monoclinic copper antimony diselenide (CuSbSe2) (Pm) by HSE06 hybrid DFT → calculated E_g^SOC 0.00 eV; vs measured: CuSbSe2 (orthorhombic, Pnma): optical gap 1.05 eV (single crystal, solvothermally grown)
hexagonal Hf4SeS (P-6m2) by r2SCAN meta-GGA → calculated E_g^SOC 0.00 eV
monoclinic intermetallic Mo2Rh3Ir3 (Pm) by r2SCAN meta-GGA → calculated E_g^SOC 0.00 eV
hexagonal intermetallic Y2TiIr3 (P63/mmc) by r2SCAN meta-GGA → calculated E_g^SOC 0.00 eV
FrZn3F9 (P6/mmm) by r2SCAN meta-GGA → calculated E_g^SOC 0.00 eV
B2 ZrPt by r2SCAN meta-GGA → calculated E_g^SOC 0.00 eV; vs measured: ZrPt (Cmcm): band gap 0 eV (a metal, no gap)
orthorhombic intermetallic Sc2RuPtGa4 (Amm2) by r2SCAN meta-GGA → calculated E_g^SOC 0.00 eV
tetragonal MnAuAsO (P4/nmm) by r2SCAN meta-GGA → calculated E_g^SOC 0.00 eV